Simulation summary

| crystal | space group | theory | magnetic moment [μ_B/atom] |
|---|---|---|---|
| Ti$_4$MnNiZnMgO$_{12}$ | P1, triclinic | r²SCAN+U | 0.00 |
| W$_2$FeNaO$_8$ | P2/c, monoclinic | r²SCAN+U | 0.00 |